Crystal	Symmetry	Case	Functional	Remark	Lattice thermal conductivity κ_L (300 K, 1e17 defects/cm³) [W/(m K)]	Phonon heat conductivity for 1 × 10¹⁸ defects per cubic centimetre at 300 K [W/(m K)]	Lattice heat conductivity for 1 × 10¹⁹ defects per cubic centimeter at 300 K [W/(m K)]	κ_L at 300 K with 1 × 10²⁰ defects/cm³ [W/(m K)]	Phonon thermal conductivity at 300 K and a defect density of 1 × 10²¹ cm⁻³ [W/(m K)]
diamond-cubic Ge	Fd3̄m, cubic	Al(Ge) center, q = -1, no scattering by free electrons or holes	r2SCAN + T-matrix and Boltzmann transport	this method missed its lab check on dopants that give free carriers	60.4	60.3	59.2	51.1	29.1